Simulation summary

Within RPBE//rev-vdW-DF2, the dissociation of adsorbed HCOOH into adsorbed CHOH and O on Cl-precovered Mo(321) (7.2 Cl atoms per nm²) (1.11 nm² of surface per periodic cell) (remark: the layer rearranges into a higher form than its reference, and a lower one may exist) is found to have a reverse activation energy relative to the separately adsorbed products of 1.45 eV and a transition-state destabilisation relative to the clean surface, both energies referenced to the gas (positive = less stable) of 0.93 eV.
Within rev-vdW-DF2, the surface step Si₂H₆* + I* → SiH₃SiH₂* + HI* on the Si-terminated Mo₃Si(110) surface carrying 5.9 preadsorbed I per nm² (1.35 nm² of surface per periodic cell) (remark: this method missed its lab check on clean surfaces' barriers; the barrier may be too high, as the path starts above the reactants' lowest state; the layer rearranges into a higher form than its reference, and a lower one may exist) is found to have a reverse activation energy relative to the separately adsorbed products of 1.20 eV.
Within rev-vdW-DF2, the reaction CO* → C* + O* on Ni/Si-terminated NiSi(111) precovered with 8.6 CO per nm² (1.16 nm² cell) (remark: this method missed its lab check on clean surfaces' barriers; the surface itself rearranges; the layer rearranges into a higher form than its reference, and a lower one may exist; the barrier may be far too high, as the path may not begin at the reactant's lowest pose) is found to have a reverse activation energy relative to the separately adsorbed products of 2.70 eV.
Within optB88-vdW//rev-vdW-DF2, CoCl₂* dissociation into CoCl* and Cl* on Si-terminated CoSi₂(111) with 6.3 preadsorbed I atoms per nm² (1.12 nm² of surface per periodic cell) (remark: the same calculation in rev-vdW-DF2 missed its lab check on clean surfaces' barriers; the layer has a lower arrangement that the search missed; the saddle has no imaginary mode on a rigid slab; counts from the reactant's rearranged layer; the top may be too high, as its layer is in a higher form than the reactant's) is found to have a reverse activation energy relative to the separately adsorbed products of 1.53 eV, an apparent activation energy relative to the gas-phase reactant of -1.55 eV and a transition-state destabilisation relative to the clean surface, both energies referenced to the gas (positive = less stable) of 1.56 eV.
the CuI* → Cu* + I* step on aluminum-terminated θ-CuAl₂(001) carrying an extra 15.7 adsorbed Al per nm² (1.46 nm² of surface per periodic cell) was studied in r2SCAN+rVV10//rev-vdW-DF2 (remark: the same calculation in rev-vdW-DF2 missed its lab check on clean surfaces' barriers; the surface itself rearranges; an adsorbed state may be short-lived), where its reverse activation energy relative to the separately adsorbed products equals 0.14 eV.
Within rev-vdW-DF2, the step HCOOH* + F* → HCOO* + HF* on Ir(211) with a preadsorbed F coverage of 12.8 nm⁻² (1.09 nm² of surface per periodic cell) (remark: this method missed its lab check on clean surfaces' barriers; the layer rearranges into a higher form than its reference, and a lower one may exist; an adsorbed state may be short-lived) is found to have a reverse activation energy relative to the separately adsorbed products of 0.83 eV.
Within r2SCAN+rVV10//rev-vdW-DF2, AlH(CH₃)₂* → Al(CH₃)₂* + H* on RuAl(100), Al-terminated, 1.9 PF₃ nm⁻² precoverage (1.07 nm² of surface per periodic cell) (remark: the same calculation in rev-vdW-DF2 missed its lab check on clean surfaces' barriers) is found to have a reverse activation energy relative to the separately adsorbed products of 0.69 eV, an apparent activation energy relative to the gas-phase reactant of -1.38 eV and a transition-state destabilisation relative to the clean surface, both energies referenced to the gas (positive = less stable) of -0.42 eV.
Within RPBE//rev-vdW-DF2, the surface step Si₂H₆* + Cl* → SiH₃SiH₂* + HCl* on the Si-terminated TaSi₂(10-12) surface carrying 9.2 preadsorbed Cl per nm² (1.53 nm² of surface per periodic cell) (remark: the surface itself rearranges; the layer rearranges into a higher form than its reference, and a lower one may exist; the layer has a lower arrangement that the search missed; the barrier may be too high, as the path starts above the reactants' lowest state; may include a further rebuilding of the surface; the layer is metastable) is found to have a reverse activation energy relative to the separately adsorbed products of 2.72 eV.
Within r2SCAN+rVV10//rev-vdW-DF2, the elementary step SiCl₃OH* → SiCl₃* + OH* on the Si-terminated tetragonal WSi₂(112) slab bearing 12.9 O per nm² (1.24 nm² of surface per periodic cell) (remark: the same calculation in rev-vdW-DF2 missed its lab check on clean surfaces' barriers; the surface itself rearranges; the layer rearranges into a higher form than its reference, and a lower one may exist; may include a further rebuilding of the surface; only an estimate, as no saddle converged) is found to have a reverse activation energy relative to the separately adsorbed products of 2.19 eV.
Within rev-vdW-DF2, the conversion of adsorbed HCOOH to adsorbed COOH plus adsorbed hydrogen on Ru(0001) covered beforehand by 1.3 hfac per nm² (1.59 nm² cell, hfac: hexafluoroacetylacetonate) (remark: this method missed its lab check on clean surfaces' barriers) is found to have a reverse activation energy relative to the separately adsorbed products of 0.92 eV.
the reaction SiH₃CH₃* → SiH₂CH₃* + H* on Si-terminated PtSi(011) (axes b < a < c) precovered with 5.1 F per nm² (1.58 nm² of surface per periodic cell) was studied in r2SCAN+rVV10//rev-vdW-DF2 (remark: the same calculation in rev-vdW-DF2 missed its lab check on clean surfaces' barriers), where its reverse activation energy relative to the separately adsorbed products equals 0.43 eV.
the reaction SiH₃Cl* → SiH₃* + Cl* on Ru/Si-terminated CsCl-type RuSi(110) with 16.5 Ru per nm² preadsorbed (0.97 nm² of surface per periodic cell) was studied in RPBE//rev-vdW-DF2 (remark: the surface itself rearranges; the program warned about an electronic state; only an estimate, as no saddle converged; a reactant or product has no intact minimum), where its reverse activation energy relative to the separately adsorbed products equals 2.51 eV and its apparent activation energy relative to the gas-phase reactant equals 0.11 eV.
Within optB88-vdW//rev-vdW-DF2, Si₃H₈* → SiH₃SiH₂SiH₂* + H* on NbSi₂(10-12), Si-terminated, 7.8 CH₃O nm⁻² precoverage (1.53 nm² of surface per periodic cell) (remark: the same calculation in rev-vdW-DF2 missed its lab check on clean surfaces' barriers; the surface itself rearranges; the layer rearranges into a higher form than its reference, and a lower one may exist; the barrier may be too high, as the path starts above the reactants' lowest state) is found to have a reverse activation energy relative to the separately adsorbed products of 1.36 eV.
surface reaction Si₃H₈* → SiH₃SiH₂* + SiH₃* over Si-terminated tetragonal MoSi₂(112) pre-covered by 4.0 adsorbed N(CH₃)₂ per square nanometre (1.24 nm² of surface per periodic cell) was studied in optB88-vdW//rev-vdW-DF2 (remark: the same calculation in rev-vdW-DF2 missed its lab check on clean surfaces' barriers; an adsorbed state may be short-lived; only an estimate, as no saddle converged), where its reverse activation energy relative to the separately adsorbed products equals 2.02 eV.
Within optB88-vdW//rev-vdW-DF2, cleavage of SiCl₃* into SiCl₂* + Cl* on a δ-Ni₂Si(100) slab (cell axes b < a < c) terminated by Ni and pre-covered by 13.4 Si per nm² (1.05 nm² of surface per periodic cell) (remark: the same calculation in rev-vdW-DF2 missed its lab check on clean surfaces' barriers; the surface itself rearranges; the layer rearranges into a higher form than its reference, and a lower one may exist; the barrier may be too high, as the path starts above the reactants' lowest state; the saddle has no imaginary mode on a rigid slab) is found to have a reverse activation energy relative to the separately adsorbed products of 1.26 eV.
Within r2SCAN+rVV10//rev-vdW-DF2, the reaction SiH3Cl* → SiH2Cl* + H* on Co/Si-terminated CoSi(100) precovered with 8.5 Cl per nm² (1.17 nm² cell) (remark: the same calculation in rev-vdW-DF2 missed its lab check on clean surfaces' barriers; the surface itself rearranges; the layer rearranges into a higher form than its reference, and a lower one may exist; the slab's lower magnetic state isn't used) is found to have a reverse activation energy relative to the separately adsorbed products of 0.54 eV.
conversion of surface-bound Rh(N,N′-dimethylacetamidinato)(CO)₂ into Rh(CH₃NC(CH₃)NCH₂)(CO)₂* and an adsorbed H atom on a (111) rhodium surface with 23.5 coadsorbed B atoms per nm² (1.57 nm² cell, Me-amd: N,N'-dimethylacetamidinate) was studied in optB88-vdW//rev-vdW-DF2 (remark: the same calculation in rev-vdW-DF2 missed its lab check on clean surfaces' barriers; the surface itself rearranges; the layer rearranges into a lower form than its reference; an adsorbed state may be short-lived; the layer has a lower arrangement that the search missed; the search may have missed a lower arrangement of the layer), where its reverse activation energy relative to the separately adsorbed products equals 1.65 eV.
CH₃CCCCH₂* → CH₃CC* + CH₂C* on AlCl-precovered (4.9 nm⁻²) Al/Rh-terminated RhAl(110) (1.01 nm² of surface per periodic cell) was studied in optB88-vdW//rev-vdW-DF2 (remark: the same calculation in rev-vdW-DF2 missed its lab check on clean surfaces' barriers), where its reverse activation energy relative to the separately adsorbed products equals 1.12 eV and its transition-state destabilisation relative to the clean surface, both energies referenced to the gas (positive = less stable) equals 0.74 eV.
Within optB88-vdW//rev-vdW-DF2, SiH₂I₂* → SiHI₂* + H* on NiSi₂(111), Si-terminated, 5.2 CH₂CHCH₂ nm⁻² precoverage (1.15 nm² of surface per periodic cell) (remark: the same calculation in rev-vdW-DF2 missed its lab check on clean surfaces' barriers; the surface itself rearranges; the layer rearranges into a higher form than its reference, and a lower one may exist; the layer has a lower arrangement that the search missed; the search may have missed a lower arrangement of the layer; the barrier may be too low, as DFT didn't follow the whole path) is found to have a reverse activation energy relative to the separately adsorbed products of 1.13 eV.
AlH(CH₃)₂* dissociation to AlH(CH₃)* + CH₃* on Ni-precovered NiAl(110) (Al/Ni termination, 22.4 Ni adatoms nm⁻²) (0.94 nm² of surface per periodic cell) was studied in optB88-vdW//rev-vdW-DF2 (remark: the same calculation in rev-vdW-DF2 missed its lab check on clean surfaces' barriers; an adsorbed state may be short-lived; the surface itself rearranges; the program warned about an electronic state; the layer rearranges into a lower form than its reference), where its reverse activation energy relative to the separately adsorbed products equals 0.52 eV.